{"formula": "(11-20) AlBAsSb surface", "sg": "R3m", "case": "thickness t = 7.8 Å", "xc": "PBE", "calculated direct gap Eg,dir [eV]": 0.440}
{"formula": "InSbSeTe2", "sg": "R3m", "case": "sheet, 2 layers", "xc": "PBE+D3(BJ)", "mean nearest-neighbour distance [angstrom]": 2.931, "thickness excluding van der Waals radii [angstrom]": 16.44, "avg. interlayer spacing [angstrom]": 9.649}